compound  symmetry  theory  result
Sc$_5$Mg$_4$Cu  P4/mmm  r2SCAN meta-GGA  ε″ (interband, 0.5 eV) 51; ε″ (interband, 0.75 eV) 32; ε″ (interband, 1 eV) 27; ε″ (interband, 1.25 eV) 23; ε″ (interband, 1.5 eV) 19; ε″ (interband, 2 eV) 14
SrYNi$_2$As$_2$  P-3m1  r2SCAN meta-GGA  ε″ (interband, 0.5 eV) 23; ε″ (interband, 0.75 eV) 25; ε″ (interband, 1 eV) 23; ε″ (interband, 1.25 eV) 14; ε″ (interband, 1.5 eV) 9.7; ε″ (interband, 2 eV) 12
YRh2  P63/mmc  r2SCAN meta-GGA  ε″ (interband, 3 eV) 19; ε″ (interband, 5 eV) 7.1
La2Ru2Ge2B  C2/m  r2SCAN meta-GGA  ε″ (interband, 3 eV) 13; ε″ (interband, 5 eV) 9.1
YScMg6  P4/mmm  r2SCAN meta-GGA  ε″ (interband, 0.5 eV) 13; ε″ (interband, 0.75 eV) 25; ε″ (interband, 1 eV) 44; ε″ (interband, 1.25 eV) 39; ε″ (interband, 1.5 eV) 23; ε″ (interband, 2 eV) 19
HfTiCu  P4/mmm  r2SCAN meta-GGA  ε″ (interband, 3 eV) 12; ε″ (interband, 5 eV) 10
YCrC2  P63/mmc  r2SCAN meta-GGA  ε″ (interband, 0.5 eV) 30; ε″ (interband, 0.75 eV) 24; ε″ (interband, 1 eV) 21; ε″ (interband, 1.25 eV) 19; ε″ (interband, 1.5 eV) 14; ε″ (interband, 2 eV) 14
Sr$_2$Pd$_7$Al$_{12}$  P-6  r2SCAN meta-GGA  ε″ (interband, 3 eV) 14; ε″ (interband, 5 eV) 5.9
CaRuN$_3$  P2/m  r2SCAN meta-GGA  ε″ (interband, 0.5 eV) 58; ε″ (interband, 0.75 eV) 42; ε″ (interband, 1 eV) 31; ε″ (interband, 1.25 eV) 23; ε″ (interband, 1.5 eV) 22; ε″ (interband, 2 eV) 18
AgNb$_2$Se$_2$S$_4$  C2/m  r2SCAN+rVV10  ε″ (interband, 0.5 eV) 16; ε″ (interband, 0.75 eV) 11; ε″ (interband, 1 eV) 11; ε″ (interband, 1.25 eV) 8.3; ε″ (interband, 1.5 eV) 7.6; ε″ (interband, 2 eV) 10
Sc$_8$As$_3$NS$_3$  R-3m  r2SCAN meta-GGA  ε″ (interband, 3 eV) 9.2; ε″ (interband, 5 eV) 6.7
CaCo$_2$PtSi$_2$  Imma  r2SCAN meta-GGA  ε″ (interband, 3 eV) 10; ε″ (interband, 5 eV) 6.9
Mg$_2$Pt$_2$In  P4/mbm  r2SCAN meta-GGA  ε″ (interband, 3 eV) 11; ε″ (interband, 5 eV) 5.0
Cu3Zn2  Fdd2  r2SCAN meta-GGA  ε″ (interband, 0.5 eV) 27; ε″ (interband, 0.75 eV) 30; ε″ (interband, 1 eV) 30; ε″ (interband, 1.25 eV) 31; ε″ (interband, 1.5 eV) 30; ε″ (interband, 2 eV) 14
NiGa$_3$  Pnma  r2SCAN meta-GGA  ε″ (interband, 3 eV) 21; ε″ (interband, 5 eV) 9.0
TiNiAuZn  F-43m  r2SCAN meta-GGA  ε″ (interband, 3 eV) 17; ε″ (interband, 5 eV) 5.5